Computed values

CaAuInGa(1 0 0) surface (#12), film 5.2 angstroms in thickness / DFT-r2SCAN (remark: doubtful: it includes the strain energy of another functional's geometry) / surface energy: 0.8 J/m2
Fe2Zr3Si4(0 1 0) surface (#12), film 5.8 angstroms in thickness / HISS (remark: doubtful: it includes the strain energy of another functional's geometry) / surface energy: 1.2 J/m2
YC(0 1 0) surface (#12), film 3.5 angstroms in thickness / DFT-HSE06 (remark: doubtful: it includes the strain energy of another functional's geometry) / surface energy: 1.3 J/m2
HfTi2O(1 0 0) surface (#65), film 6.9 angstroms in thickness / HSEsol+SOC (remark: doubtful: it includes the strain energy of another functional's geometry) / surface energy: 2.2 J/m2
NaLiTe(0 1 0) surface (#62), film 6.8 angstroms in thickness / PET-MAD-S 1.6 (machine-learned potential) / surface energy: 0.4 J/m2
Pt3Pd2Zn4(10-11) surface (#164), film 10.1 angstroms in thickness / PET-OMat-S (machine-learned potential) / surface energy: 1.3 J/m2
KAgC2(1 1 0) surface (#123), film 9.0 angstroms in thickness / DFT-r2SCAN / surface energy: 0.2 J/m2
Fe2P2O7(0 1 0) surface (#12), film 8.0 angstroms in thickness / DFT-r2SCAN (remark: doubtful: the cells may differ in a second way, such as a distortion that only some of them made, so their differences needn't come from the stated change) / surface energy: 0.4 J/m2
Ag2CdGeSe2Te2(1 1 0) surface (#42), film 15.3 angstroms in thickness / DFT-r2SCAN / surface energy: 0.3 J/m2
C40 VSi2 (P6222), (11-20) surface, 5.3 Å film / DFT-PBEsol / surface energy: 2.5 J/m2
Ba3Si2As4(0 0 1) surface (#15), film 12.9 angstroms in thickness / PET-OMat-S (machine-learned potential) / surface energy: 0.3 J/m2
MoRhCo2(11-20) surface (#156), film 4.0 angstroms in thickness / SevenNet-l3i5 (machine-learned potential) / surface energy: 2.3 J/m2
SrBiO2Br(0 1 0) surface (#11), film 4.2 angstroms in thickness / MACE-MPA-0 (machine-learned potential) / surface energy: 0.4 J/m2
Sr3Al2SnGe (Imm2), (100) surface, 8.7 Å film / r2SCAN+D3(BJ)-ATM / surface energy: 1.0 J/m2
FeIr2Pt(1 0 0) surface (#119), film 7.6 angstroms in thickness / PET-OMat-S (machine-learned potential) / surface energy: 2.5 J/m2
wolframite-type ScTaO4 (P2/c), (110) surface, 11.0 Å film / vdW-DF-cx (remark: doubtful: it includes the strain energy of another functional's geometry) / surface energy: 1.7 J/m2
Ti3Ru2 (P4/mmm), (110) surface, 4.3 Å film / DFT-PBEsol / surface energy: 2.4 J/m2
CrFeSb4 (P2/m), (110) surface, 5.5 Å film / DFT-r2SCAN / surface energy: 0.6 J/m2
TaWAu(1 0 0) surface (#129), film 6.6 angstroms in thickness / PET-OMAD-S (machine-learned potential) / surface energy: 2.8 J/m2
Ga3AlPAs3 (P3m1), (11-20) surface, 9.9 Å film / PET-OMAD-S (machine-learned potential) / surface energy: 0.7 J/m2
Pd2Au3Sn2(1 1 0) surface (#12), film 9.8 angstroms in thickness / DFT-r2SCAN / surface energy: 0.7 J/m2
MgYNi2Si2 (P-3m1), (10-10) surface, 17.4 Å film / MACE-MPA-0 (machine-learned potential) / surface energy: 1.8 J/m2
Ba2PN3(1 1 0) surface (#63), film 10.9 angstroms in thickness / DFT-PBEsol / surface energy: 0.8 J/m2
MgIn2Se4(1 0 1) surface (#121), film 5.2 angstroms in thickness / DFT-r2SCAN / surface energy: 0.4 J/m2